First-principles data

monoclinic AlCrSe₃ (P2₁/m), sheet, 1 layer by HISS -> net magnetic moment μ 0.60 μB per atom
cubic RuTi₃ (Fm-3m), (110) facet, 11.0 Å film by HSE06 (remark: doubtful: the cells may be in different spin or electronic states, so their differences needn't come from the stated change) -> net magnetic moment μ 0.88 μB per atom
tetragonal Zn₂Au₃Ti (P4/mmm), (110) facet, 6.5 Å film by HSE06 -> net magnetic moment μ 0.24 μB per atom
CrRh2 (I41/amd) by GGA-PBEsol -> net magnetic moment μ 0.45 μB per atom
RbCrI3 (C2/m) by HSE06 -> net magnetic moment μ 0.80 μB per atom
In2MnTeO8 (Cmmm), (010) surface, 10.4 Å film by r²SCAN -> net magnetic moment μ 0.25 μB per atom
CoNi4 (I4/m), (101) surface, 8.8 Å film by HISS (remark: doubtful: the cells may be in different spin or electronic states, so their differences needn't come from the stated change) -> net magnetic moment μ 1.11 μB per atom
cubic RhMnSb (F-43m), (110) facet, 6.4 Å film by HSE06 -> net magnetic moment μ 1.56 μB per atom